DFT-r2SCAN predicts that the (1 0 5) surface plane of tetragonal lanthanum iron osmium silicide (LaFeOsSi₂) (I4̄m2, tetragonal) has a surface energy of 1.6 J/m2.
DFT-r2SCAN predicts that W13InAs2 (P4/mmm) has a calculated density of 16.44 g/cm³, a formation energy ΔEcp relative to the most competing phases of 93 meV atom⁻¹, a cohesive energy (E_coh) of 6.96 eV atom⁻¹ and an electronic DOS g(EF) of 0.47 per eV per atom.